First-principles data

TlAg16Al15Te8S24 (P1) was studied in r2SCANh, where its net magnetic moment μ equals 0.0 μB per atom.
Within HSE, double perovskite barium zinc tungstate is found to have a net magnetic moment μ of 0.0 μB per atom.
Within r²SCAN, Co3InN (Pm-3m) is found to have a net magnetic moment μ of 0.7 μB per atom.
Within r2SCAN+rVV10, Ga2Pd19Te30Br6 (No. 2) is found to have a net magnetic moment μ of 0.0 μB per atom.
Within r²SCAN, Al3Ga5PdO14 (No. 146) is found to have a net magnetic moment μ of 0.0 μB per atom.
Within r²SCAN, Ce2Si2S7 (No. 2) (remark: the magnetic order is undecided) is found to have a net magnetic moment μ of 0.0 μB per atom.
Li6YSb3 (R-3m) was studied in r²SCAN, where its net magnetic moment μ equals 0.0 μB per atom.
Ru4Li5O12 (No. 10) was studied in r²SCAN, where its net magnetic moment μ equals 0.0 μB per atom.
Within r2SCAN+rVV10, In2PdRh (No. 225) is found to have a net magnetic moment μ of 0.0 μB per atom.
Within r²SCAN, WHfC2 (No. 141) is found to have a net magnetic moment μ of 0.0 μB per atom.
Within r²SCAN, Ni4Fe2MnTiSb4 (No. 111) is found to have a net magnetic moment μ of 0.0 μB per atom.
Cs2BeAlTiO8As (No. 7) was studied in HSE, where its net magnetic moment μ equals 0.0 μB per atom.
Pt8Si3S (No. 129) was studied in r²SCAN, where its net magnetic moment μ equals 0.0 μB per atom.
Within r2SCAN+rVV10, TaNi5Bi2 (I4/mmm) is found to have a net magnetic moment μ of 0.0 μB per atom.
BiY3O7 (No. 62) was studied in r²SCAN, where its net magnetic moment μ equals 0.0 μB per atom.
Within r²SCAN, Ni2MoV5 (No. 115) is found to have a net magnetic moment μ of 0.2 μB per atom.
Within r²SCAN, TbNiSn (Pnma) (remark: 4f moments left out) is found to have a net magnetic moment μ of 0.0 μB per atom.
Nb6AlMgLiO11 (No. 11) was studied in r²SCAN, where its net magnetic moment μ equals 0.0 μB per atom.
Cu2KH3P2O8F2 (No. 12) was studied in r²SCAN, where its net magnetic moment μ equals 0.0 μB per atom.
Within r²SCAN, AlVB3 (No. 164) is found to have a net magnetic moment μ of 0.0 μB per atom.
Within r²SCAN, Fe3YSi2 (No. 191) is found to have a net magnetic moment μ of 0.0 μB per atom.
PmCeN2 (No. 166) was studied in r²SCAN (remark: 4f moments left out; the magnetic order is undecided), where its net magnetic moment μ equals 0.0 μB per atom.
Within HSE, HgBaO2 (No. 166) is found to have a net magnetic moment μ of 0.0 μB per atom.
Within r²SCAN, NbAlB (Cmcm) is found to have a net magnetic moment μ of 0.0 μB per atom.
NbZrSi (No. 139) was studied in r²SCAN, where its net magnetic moment μ equals 0.0 μB per atom.
Within r²SCAN, pyrochlore lanthanum stannate is found to have a net magnetic moment μ of 0.0 μB per atom.
aluminum antimonate (AlSbO4) (No. 65) was studied in r²SCAN, where its net magnetic moment μ equals 0.0 μB per atom.
Within r2SCAN+rVV10, TaSnS2 (No. 166) is found to have a net magnetic moment μ of 0.0 μB per atom.
Within r2SCAN+rVV10, BiBa2KI2 (No. 166) is found to have a net magnetic moment μ of 0.0 μB per atom.
Within r2SCAN-L, Zr4ZnN5 (No. 10) is found to have a net magnetic moment μ of 0.0 μB per atom.
Within r2SCAN+rVV10, KNaCdTe2 (P3m1) is found to have a net magnetic moment μ of 0.0 μB per atom.
Ir2VTi3O (No. 227) was studied in r²SCAN, where its net magnetic moment μ equals 0.0 μB per atom.